DFT results

ordered In<sub>0.25</sub>Al<sub>0.75</sub>P<sub>0.25</sub>Sb<sub>0.75</sub> (space group R3m), uniaxial [11-20] strain of -3%, laterally clamped | PET-OMAD-S+D3(BJ) (machine-learned potential) | lowest optical phonon at the zone centre (negative if imaginary) 34.34 cm⁻¹
BeCd<sub>3</sub>Se<sub>2</sub>Te<sub>2</sub> (space group Cmm2) | DFT (r2SCAN) (remark: doubtful) | hole mass (harmonic mean over directions) 0.576 m_e
CdSc2InN (space group P4/mmm) | rev-vdW-DF2 | volume 18.2 Å³/atom
PdInSn (space group P63mc) | DFT (LDA) | energy of formation -0.30 eV/atom
SnTe<sub>2</sub> (space group Pnnm) | DFT (r2SCAN) | density 5.719 g/cm³ | mean distance to the nearest neighbour 2.916 Å | lattice constant a 6.009 Å | lattice constant b 7.982 Å | lattice constant c 4.527 Å | mean distance from the Sn site to its 6 nearest neighbours 3.180 Å
Cu<sub>2</sub>Sc (space group P6/mmm), same cell size and shape as ScZn<sub>2</sub> | optB88-vdW | density of states within about 0.2 eV of the Fermi level 0.752 states/eV per atom | mean Fermi velocity 4.186 10⁵ m/s
Pt3SSe5 (space group R3) | rVV10 | volume 21.4 Å³/atom
B<sub>7</sub>NP<sub>6</sub> (space group I-4m2) | AM05 (remark: doubtful: it includes the strain energy of another functional's geometry) | energy of formation -0.39 eV/atom